Simulation summary

r²SCAN ΔSCF on r²SCAN+rVV10 geometries run on non-crystalline Al₂O₃ carrying 7.2 OH per nm² of surface, B atom (bonded to 3 H, and to O of the surface) of intact adsorbed BH3, θ = 0.90 nm⁻² (remark: not checked against measurements; one small patch, and a learned potential made the glass; the surface is metastable, as it has a lower form; a bond of the surface opens) finished: core-level B 1s binding-energy shift (relative to B bonded to 3 H in gaseous BH3) = -3.95 eV, initial-state part of the B 1s shift (relative to B bonded to 3 H in gaseous BH3) = -1.55 eV, final-state (screening) part of the B 1s shift (relative to B bonded to 3 H in gaseous BH3) = -2.40 eV
HSE06 ΔSCF on r²SCAN+rVV10 geometries run on non-crystalline SiO₂ carrying 4.1 OH per nm² of surface, B atom (bonded to 3 F, and to O of the surface) of intact adsorbed BF3, θ = 0.69 nm⁻² (remark: not checked against measurements; one small patch, and a learned potential made the glass; the surface is metastable, as it has a lower form; at best metastable, as a reacted form is lower) finished: core-level B 1s binding-energy shift (relative to B bonded to 3 F in gaseous BF3) = -2.24 eV